{"compound": "Y2Ag", "space_group": "P4/mmm", "method": "DFT-r2SCAN", "E_form [eV per atom]": -0.19}
{"compound": "lithium tungsten oxide Li3WO4", "space_group": "P-1", "method": "r2SCAN + spin-orbit coupling", "E_g (r2SCAN+SOC) [eV]": 1.10}
{"compound": "lithium thallium strontium bromide LiTlSrBr4", "space_group": "P21/m", "method": "r2SCAN+rVV10", "volume per atom [Å^3/atom]": 30.6}
{"compound": "yttrium ruthenium iridium boride Y2Ru4IrB4", "space_group": "Fmmm", "method": "DFT-r2SCAN", "stiffness matrix element C44 [GPa]": 78.0, "stiffness matrix element C55 [GPa]": 98.9, "stiffness matrix element C66 [GPa]": 80.0}
{"compound": "intermetallic Ti6CoZn", "space_group": "I4/mmm", "method": "r2SCAN + spin-orbit coupling", "orbital moment μ_L of Co for spins parallel to the c axis [Bohr magnetons]": 0.049, "orbital moment μ_L of Co with magnetisation parallel to [1 −1 0] [Bohr magnetons]": 0.049}
{"compound": "Sr2HCl2F", "space_group": "P-4m2", "method": "DFT-r2SCAN", "E above hull [meV/atom]": 3, "cohesive energy (E_coh) [eV per atom]": 4.28, "mass density [g/cm³]": 3.74}
{"compound": "Zr6P2O", "space_group": "C2/m", "method": "DFT-r2SCAN", "4d-projected local density of states at the Fermi level per eV per zirconium atom": 0.70, "3p-projected local density of states at the Fermi level per eV per phosphorus atom": 0.057, "2p-projected local density of states at the Fermi level per eV per oxygen atom": 0.052}
{"compound": "strontium iron oxide SrFeO3", "space_group": "C2221", "method": "r2SCAN+U", "Néel temperature T_N [K]": 253, "magnetic transition temperature from mean-field theory (MFT) [K]": 472, "Curie-Weiss temperature θ_CW [K]": 288, "bandwidth of spin-wave excitations [meV]": 108, "spin-wave velocity along the fastest direction [km s⁻¹]": 8.6, "minimum magnon velocity v_min [km s⁻¹]": 5.1, "lab value": "SrFeO3 (Pm-3m): Néel temperature = 134 K (helical order)"}
{"compound": "CeB4", "space_group": "P4/mbm", "method": "DFT-r2SCAN", "shear modulus μ [GPa]": 176, "Young's modulus of elasticity [GPa]": 398, "Poisson's ratio ν": 0.13, "mass density [g/cm³]": 5.80, "bulk modulus B [GPa]": 180, "A^U": 0.09, "lab value": "density = 5.74 g/cm³ (theoretical density)"}
{"compound": "BaLaAlO4", "space_group": "P212121", "method": "DFT-r2SCAN", "shear modulus μ [GPa]": 55.7, "Young's modulus of elasticity [GPa]": 143, "Poisson's ratio ν": 0.29, "mass density [g/cm³]": 5.83, "bulk modulus B [GPa]": 113, "A^U": 0.18}
{"compound": "bismuth rhodium selenide BiRh2Se2", "space_group": "P21/m", "method": "DFT-r2SCAN", "DOS at E_F with SOC [per eV per atom]": 0.45}
{"compound": "AgCuZrS3", "space_group": "Pnma", "method": "DFT-r2SCAN", "electron effective mass along b [mₑ]": 0.33, "effective electron mass in the c direction [mₑ]": 1.2, "electron effective mass m_e* along the a direction [mₑ]": 15}